| Formula | Method | Remark | Segregation energy from its most stable site in bulk Cu (negative if bound) [eV] |
|---|---|---|---|
| Mn diffusion along the Σ3(111)[1-10] symmetric tilt GB in fcc Cu | DFT (r2SCAN) | this method missed its lab check | 0.02 |